DFT results

[r2SCAN meta-GGA] Ge (Fd-3m), Pt on Ge's site at the perfect screw dislocation, Burgers vector 1/2⟨110⟩, line along ⟨110⟩, core structure: glide set, reconstructed with a double period, one defect per 16.1 Å of line (remark: not checked against measurements): transition level above the bulk valence band (+1/0, in the bulk) = 0.05 eV, transition level above the bulk valence band (0/-1, in the bulk) = 0.33 eV
[HSE06 on r2SCAN geometries] GaAs (F-43m, cubic), Ga-site Mn at the 30° As-core Shockley partial, Burgers vector 1/6⟨112⟩, line along ⟨110⟩, glide plane (111), core structure: glide set, with its core atoms paired along the line, one defect per 16.0 Å of line (remark: not checked against measurements; includes the potential of a charged line, which depends on the cell): transition level above the bulk valence band (0/-1, at the core) = 0.21 eV